rock salt LuTe (No. 225) by DFT-r2SCAN → heat of formation -1.24 eV/atom
LiSn<sub>2</sub> (No. 123) by DFT-r2SCAN → ρ 5.83 g/cm3, energy above the lowest-energy combination of other phases 114 meV atom⁻¹, E<sub>coh</sub> 2.80 eV/atom, density of states at the Fermi level 0.36 per eV per atom
Pd<sub>2</sub>Ga (No. 62) by DFT-r2SCAN → ρ 10.71 g/cm3, energy above the lowest-energy combination of other phases -35 meV atom⁻¹, E<sub>coh</sub> 4.32 eV/atom, density of states at the Fermi level 0.40 per eV per atom
Sc<sub>3</sub>ZnC (No. 221) by DFT (LDA) → magnetization M 0.18 μ_B/atom
Bi3TeBr7 (P-3m1) by HSE06+D3 → magnetization M 0.00 μ_B/atom
ordered Hf<sub>0.5</sub>Ti<sub>0.5</sub>Ru (No. 225) by phonons alone in PBEsol, at 300 K → electron MFP at 300 K 43.8 nm
Ca<sub>3</sub>PbSe<sub>4</sub> (No. 139) by evGW0 → calculated bandgap 2.46 eV
Na<sub>2</sub>MgSiS<sub>4</sub> (No. 5) by DFT-r2SCAN → magnetization M 0.00 μ_B/atom
SrLa<sub>2</sub>S<sub>2</sub>F<sub>4</sub> (No. 139) by DFT-r2SCAN → heat of formation -3.72 eV/atom
K4CdBi2 (R-3m) by r2SCAN+rVV10 → heat of formation -0.46 eV/atom
CaPd3Si2 (P6/mmm) by DFT-PBEsol → V/N 16.7 Å3/atom
CsPdPSe<sub>4</sub> (No. 140) by r2SCAN+rVV10 → lowest optical phonon frequency -15 1/cm, highest zone-centre vibrational frequency including the LO shift 482 1/cm
Tl<sub>2</sub>Cu<sub>2</sub>TiTe<sub>4</sub> (No. 21) by DFT-r2SCAN → electronic part of the relative permittivity at the r²SCAN level 11.21
TcBe<sub>2</sub> (No. 227) by anisotropic Eliashberg theory in r2SCAN → r2SCAN superconducting critical temperature from the anisotropic Eliashberg equations 1.8 K
Ag<sub>5</sub>Cu<sub>3</sub>S<sub>4</sub> (No. 166) by DFT-r2SCAN → ρ 6.26 g/cm3, energy above the lowest-energy combination of other phases 40 meV atom⁻¹, E<sub>coh</sub> 3.29 eV/atom
Y2InSi2 (P4/mbm) by DFT-r2SCAN → solar absorptance of a flat surface 46 %, plasmonic FOM (−Re ε/Im ε) at 633 nm 0.00, reflectance at 633 nm 54 %, daylight transmission through a film of thickness 10 nm 21 %